First-principles data

ωB97X-D3(BJ) predicts that gaseous cyclopentanone⁺ (doublet, cation of: cyclopentanone) has a minimum stockholder (Hirshfeld) spin population summed over the atoms of one CH2 group of 0.03 and a highest Hirshfeld spin population on one CH2 group of 0.14.